1. isolated neutral Si–Ti atom pair, lowest state identified, spin-unrestricted SCF: scalar-relativistic CCSD(T) (remark: unlike r2SCAN's) net number of unpaired spins at a separation of 0.3 Å 4, net number of unpaired spins at a separation of 0.8 Å 6, net number of unpaired spins at a separation of 1.3 Å 0.00, net number of unpaired spins at a separation of 2 Å 0.00
2. Al in place of one Sc atom 2.6 Å below the Al/Sc-terminated Al3Sc(111) surface: RPBE on rescaled rev-vdW-DF2 geometries (remark: the same calculation in rev-vdW-DF2 missed its lab check on pure metals) substitution energy of Al for Sc relative to bulk Al and bulk Sc 2.04 eV, ΔE_seg (this site minus the equivalent site at 4.9 Å depth) -0.42 eV
3. H⁺ fragment ion production via e⁻ + CF3OCHF2 → CF3OCF2 + H⁺ + 2e⁻ in the gas phase, parent molecule: difluoromethyl trifluoromethyl ether: PBE0-D3(BJ)//ωB97X-D3(BJ) thermochemical onset at 0 K 17.88 eV
4. gaseous ZrOF, name: fluorooxozirconium: ωB97M-V//ωB97X-D3(BJ) energy change of the cation on relaxation from the neutral geometry -0.11 eV, ΔE for anion relaxation from the neutral equilibrium structure -0.03 eV
5. reaction of adsorbed H2 with adsorbed O to form adsorbed OH and adsorbed H on ruthenium (10-15): harmonic transition-state theory on optB88-vdW//rev-vdW-DF2 (remark: the same calculation in rev-vdW-DF2 missed its lab check on barriers) log10 of the forward reaction rate per site in s⁻¹ at unit coverages and 200 °C 2.2, log10 of the forward reaction rate per site in s⁻¹ at unit coverages and 300 °C 3.9, log10 of the forward reaction rate per site in s⁻¹ at unit coverages and 400 °C 5.1, log10 of the reverse rate coefficient in s⁻¹ per surface site at 300 °C, for unit coverages of the reacting species 2.6
6. isolated neutral Mn–Fe atom pair, lowest-lying state found, central collision (b = 0), energy in the centre-of-mass frame: scalar-relativistic PBE0 (remark: not checked against measurements) apsis of the collision at 1000 eV 0.512 Å, apsis of the collision at 3000 eV 0.3547 Å
7. H-decorated Mg_In defect in the near-interface region of a-Al2O3 on bixbyite In2O3(001), 3.8 Å deep in bixbyite-phase In2O3, relative to interface 1: TASK (remark: one site in one model; one charge is only metastable; the passivant doesn't stay bonded at the defect; the same calculation in HSE06 missed its lab check) ε(+2/0) − E_VBM of bixbyite In2O3 -0.27 eV
8. gaseous GeH4, name: germane: ωB97X-D3(BJ) distance between the central Ge atom and a coordinating H atom 1.532 Å, smallest ∠(H–Ge–H) 109 °, largest hydrogen–germanium–hydrogen bond angle 110 °